First-principles data

Formula; Symmetry; Functional; Transverse speed of sound in a polycrystal [km/s]; Elastic Debye temperature [K]
rhombohedral Ag2TaSbO6; R-3, rhombohedral; PBE; 3.122; 449.2
cubic barium strontium fluoride BaSr3F8; Pm-3m, cubic; PET-MAD-S 1.6+D3(BJ) (machine-learned potential); 2.776; 359.0
orthorhombic lutetium cobalt ruthenium boride Lu2CoRu5B4; Cmmm, orthorhombic; MACE-MPA-0 (machine-learned potential); 2.946; 419.8
PdPtSn8; C222; PET-OMat-S (machine-learned potential); 1.583; 180.7
HfMn3Fe3SiGe5; P2; PET-OMat-S (machine-learned potential); 3.199; 440.9
orthorhombic Sr-Ag-Au compound SrAg2Au3; Cmmm, orthorhombic; PET-OMAD-S (machine-learned potential); 1.627; 198.3
B4SbAs3; P-43m; PBEsol; 4.535; 606.5
rhombohedral Mg2TiGeO6; R3, rhombohedral; SevenNet-l3i5 (machine-learned potential); 4.323; 659.5